First-principles data

Formula	Space group	Functional	Result
Mg₈Au₆Al	R-3	r²SCAN	electronic density of states N(EF) with SO coupling 0.37 per eV per atom
La₆RhGe₂	P-62m	r²SCAN	closest La–Rh contact distance 2.98 Å; closest La–Ge contact distance 3.17 Å
NbVFe	Imma	r²SCAN	calculated E_gap 0.00 eV
La₃ThPa₂N₆	C2/m	r²SCAN	electronic density of states N(EF) with SO coupling 0.36 per eV per atom
Cu2InF6	Pnnm	r²SCAN+U	calculated minimum direct band gap 0.14 eV
Ca₂CeZrAs₄	P2/m	r²SCAN shifted to the HSE06 gap	refractive index extrapolated to infinite wavelength 4.34; high-frequency relative permittivity 18.8; index of refraction n for 589 nm light 3.09; double refraction at long wavelengths 0.672; birefringence value (Δn) at λ = 589 nm 0.197; direct optical absorption onset E_onset at 1 μm⁻¹ 0.57 eV
YS₂Cl₂	P-1	r²SCAN+rVV10	hole eff. mass (17° from [101]) 6.1 mₑ; hole eff. mass (12° from [10−1]) 8.7 mₑ
Y3Zn3Ga2	Cmcm	r²SCAN	unscreened Drude plasma energy 2.70 eV; lowest bare plasma energy over all polarisations 2.11 eV; position of the lowest plasmon resonance 13.52 eV; localised surface plasmon Q factor (−ε1/ε2) for 633 nm light 0.24; solar absorptivity of the opaque material 44 %; fraction of daylight transmitted by a 10-nm-thick film 31 %
AgMgF3	Pnma	r²SCAN	average QTAIM atomic volume of Ag 17.6 Å3; average QTAIM atomic volume of Mg 4.4 Å3; average QTAIM atomic volume of F 12.5 Å3
C₂H₆K₃O₈P	P-1	r²SCAN+rVV10	n-type DOS effective mass 0.84 mₑ; electron effective density of states (Nc) at room temperature 1.9e+19 cm^-3; splitting between the lowest and second-lowest conduction bands 0.35 eV; hole density-of-states effective mass 21 mₑ; VB effective density of states at room temperature 2.4e+21 cm^-3; VB1–VB2 splitting 0.02 eV
β-Pb₃(PO₄)₂	R-3m	r²SCAN+rVV10	average QTAIM atomic volume of Pb 19.5 Å3; average QTAIM atomic volume of P 2.8 Å3; average QTAIM atomic volume of O 13.7 Å3
NaNiCo₂F₈	Cmmm	r²SCAN+U	average QTAIM atomic volume of Na 7.3 Å3; average QTAIM atomic volume of Ni 8.8 Å3; average QTAIM atomic volume of Co 8.4 Å3; average QTAIM atomic volume of F 13.4 Å3
Co₂CuGe	I4/mmm	r²SCAN	unscreened Drude plasma energy 3.50 eV; lowest bare plasma energy over all polarisations 3.27 eV; position of the lowest plasmon resonance 17.80 eV; localised surface plasmon Q factor (−ε1/ε2) for 633 nm light 0.10; solar absorptivity of the opaque material 43 %; fraction of daylight transmitted by a 10-nm-thick film 26 %
RbGe3TaO9	P-6c2	r²SCAN	effective mass of conduction electrons within the a–b plane 0.78 mₑ; electron effective mass along the c axis 0.40 mₑ
Sc₆Ni₅Cu	Cmmm	r²SCAN	hyperbolic bandwidth 0.00 eV; absorptive part ε2 of the interband dielectric function averaged from 800 to 2500 nm 12
KTl₂CrF₆	Fm-3m	HSE	largest absolute integrated magnetization in any Cr atomic sphere 2.42 μ_B
NaOH·4H₂O	C2	r²SCAN+rVV10	O 2p electron count per atom (filled states) 5.1; oxygen 2p band centre (filled states only, valence band top at zero) -2.81 eV; H 1s electron count per atom (filled states) 0.4; hydrogen 1s band centre (filled states only, valence band top at zero) -6.00 eV
TiWB₄	Immm	r²SCAN	ρλ along the worst axis 9.14 ×10⁻¹⁶ Ω m²
NaAuPo	Pnma	r²SCAN+rVV10	average QTAIM atomic volume of Na 9.9 Å3; average QTAIM atomic volume of Au 31.4 Å3; average QTAIM atomic volume of Po 47.6 Å3
NaGdP₂S₆	P-1	r²SCAN	average Bader charge of Na 0.89 e; average Bader charge of Gd 1.97 e; average Bader charge of P 1.37 e; average Bader charge of S -0.93 e
HoGa	Cmcm	r²SCAN	shear modulus μ 49.5 GPa; Young's modulus of elasticity 122 GPa; Poisson's coefficient ν 0.23; volumetric mass density 8.38 g/cm3; bulk modulus 75.2 GPa; universal anisotropy index A^U 0.37
C₇H₆N₂O₂S	Pna2₁	r²SCAN+rVV10	hull distance 387 meV/atom; E_coh per atom 4.86 eV/atom; volumetric mass density 1.54 g/cm3
TaAsO₄	Pnna	r²SCAN	n-type DOS effective mass 2.0 mₑ; electron effective density of states (Nc) at room temperature 7e+19 cm^-3; splitting between the lowest and second-lowest conduction bands 0.00 eV; hole effective mass mp* 3.8 mₑ; hole density-of-states effective mass 7.9 mₑ; VB effective density of states at room temperature 5.5e+20 cm^-3
RuO₂	Pbcn	r²SCAN	average QTAIM atomic volume of Ru 10.6 Å3; average QTAIM atomic volume of O 10.2 Å3
ScSI	Pmmn	HSE	calculated minimum direct band gap 2.74 eV; calculated band gap with SOC 2.47 eV; calculated lowest direct bandgap including spin-orbit interaction 2.57 eV
CaAuInAl	Amm2	r²SCAN	calculated E_gap 0.00 eV
La₂RhPt₃Sn₄	P-4m2	r²SCAN	ρλ along the worst axis 67.9 ×10⁻¹⁶ Ω m²
Ca2AuP	Fm-3m	r²SCAN	VB1–VB2 splitting 1.36 eV
(XeF₂)(N₂O₄)	P-1	r²SCAN+rVV10	second-order elastic constant C44 11.7 GPa; second-order elastic constant C55 11.3 GPa; second-order elastic constant C66 10.1 GPa; second-order elastic constant C14 -3.8 GPa; second-order elastic constant C15 -3.5 GPa; second-order elastic constant C16 3.5 GPa
C₉H₁₁NO₄S	P2₁	r²SCAN+rVV10	conduction-band effective mass 3.50 mₑ
NbV₅Ga₆	P2/m	r²SCAN	Nb 4d electron count per atom (filled states) 4.4; occupied Nb 4d band center relative to the Fermi level -2.73 eV; V 3d electron count per atom (filled states) 3.9; occupied V 3d band center relative to the Fermi level -2.04 eV; Ga 4s electron count per atom (filled states) 1.0; occupied Ga 4s band center relative to the Fermi level -7.62 eV
BaPt₂Ga₅	Immm	r²SCAN	unscreened Drude plasma energy 4.87 eV; lowest bare plasma energy over all polarisations 4.03 eV; position of the lowest plasmon resonance 12.82 eV; localised surface plasmon Q factor (−ε1/ε2) for 633 nm light 0.47; solar absorptivity of the opaque material 37 %; fraction of daylight transmitted by a 10-nm-thick film 24 %